* CuSbS2 in Pnma: DFT-HSE06 theoretical monolayer band gap 1.21 eV
* Be2SrN2 in No. 140, native strontium interstitial, defect formation energy minimized over growth conditions: r²SCAN with HSE06 band edges defect formation energy at the valence band maximum (q = +2) 0.84 eV, defect formation energy at the valence band maximum (q = +1) 3.35 eV, defect formation energy at the valence band maximum (q = 0) 6.30 eV, defect formation energy at the valence band maximum (q = -1) 9.79 eV